Simulation summary

With SevenNet-0 (machine-learned potential), we obtain for InGaNAs in R3m a single-crystal elastic constant C44 of 22.15 GPa, a Poisson's ratio (Voigt–Reuss–Hill average) of 0.443 and a theoretical Vickers hardness (H_v, empirical model) of 1.251 GPa. With RPBE, we obtain for TiGe in F-43m (remark: doubtful: the cell is unstable against strain in DFT) a single-crystal elastic constant C44 of -4.81 GPa. With CHGNet 0.3.0 (machine-learned potential), we obtain for SnZnPF in P4/mmm a single-crystal elastic constant C44 of 5.09 GPa, a Poisson's ratio (Voigt–Reuss–Hill average) of 0.378, a polycrystalline longitudinal sound velocity of 4.454 km/s, a transverse elastic wave velocity in the polycrystal of 1.973 km/s and a Debye temperature derived from elastic moduli of 247.9 K. Calculations on CdNiSeTe in R3m with PET-OMat-S (machine-learned potential) yield a single-crystal elastic constant C44 of 7.79 GPa, a Poisson's ratio (Voigt–Reuss–Hill average) of 0.426, a polycrystalline longitudinal sound velocity of 3.178 km/s, a transverse elastic wave velocity in the polycrystal of 1.143 km/s and a Debye temperature derived from elastic moduli of 131.1 K. Calculations on MnPtGe in P42/mmc with MACE-MPA-0 (machine-learned potential) yield a single-crystal elastic constant C44 of 29.32 GPa, a Poisson's ratio (Voigt–Reuss–Hill average) of 0.405, a polycrystalline longitudinal sound velocity of 3.949 km/s, a transverse elastic wave velocity in the polycrystal of 1.575 km/s and a Debye temperature derived from elastic moduli of 202.3 K. With PBE, we obtain for fluorite-type CoSi2 in Fm-3m a single-crystal elastic constant C44 of 84.80 GPa. Experimentally, it has a C44 of 84 GPa (single crystal, 298 K, ultrasonic). With MACE-MPA-0 (machine-learned potential), we obtain for Mg3Si2GeN6 in P31m a single-crystal elastic constant C44 of 28.76 GPa, a Poisson's ratio (Voigt–Reuss–Hill average) of 0.343, a polycrystalline longitudinal sound velocity of 7.409 km/s, a transverse elastic wave velocity in the polycrystal of 3.618 km/s and a Debye temperature derived from elastic moduli of 535.6 K. Calculations on PbSnTe2 in P4/mmm with PET-OMat-S (machine-learned potential) yield a single-crystal elastic constant C44 of 9.94 GPa, a Poisson's ratio (Voigt–Reuss–Hill average) of 0.283, a polycrystalline longitudinal sound velocity of 3.006 km/s, a transverse elastic wave velocity in the polycrystal of 1.654 km/s and a Debye temperature derived from elastic moduli of 168.9 K. When Pb0.50Sn0.50Te (alloy, NaCl type, Fm-3m) is measured, the Debye temperature is 181.7 K (6.8e+19 carriers per cm³, from elastic constants). With SevenNet-l3i5 (machine-learned potential), we obtain for Bi2TiAlO6 in R3 a single-crystal elastic constant C44 of 42.76 GPa, a Poisson's ratio (Voigt–Reuss–Hill average) of 0.322, a polycrystalline longitudinal sound velocity of 4.383 km/s, a transverse elastic wave velocity in the polycrystal of 2.248 km/s and a Debye temperature derived from elastic moduli of 328.2 K. With PBEsol, we obtain for face-centered cubic lanthanum a single-crystal elastic constant C44 of 24.27 GPa. Measurements on it find a C44 of 18 GPa (fcc, single crystal, 298 K, metastable fcc phase). Calculations on Pb3ZrTi2O9 in P-3m1 with SevenNet-l3i5 (machine-learned potential) yield a single-crystal elastic constant C44 of 64.30 GPa, a Poisson's ratio (Voigt–Reuss–Hill average) of 0.245, a polycrystalline longitudinal sound velocity of 5.104 km/s, a transverse elastic wave velocity in the polycrystal of 2.968 km/s and a Debye temperature derived from elastic moduli of 411.7 K. With MACE-MPA-0 (machine-learned potential), we obtain for BaAl2SnO6 in R3 a single-crystal elastic constant C44 of 44.83 GPa, a Poisson's ratio (Voigt–Reuss–Hill average) of 0.300, a polycrystalline longitudinal sound velocity of 6.325 km/s, a transverse elastic wave velocity in the polycrystal of 3.382 km/s and a Debye temperature derived from elastic moduli of 494.0 K.